With r²SCAN, we obtain for Au at the Σ13 (431)[-111] symmetric tilt grain boundary in bcc Mo (substituting for Mo 3.5 Å from the boundary plane, one solute atom per 1.01 nm²) (remark: this method missed its lab check) a segregation energy from a substitutional site in bulk Mo (negative if bound) of -0.19 eV.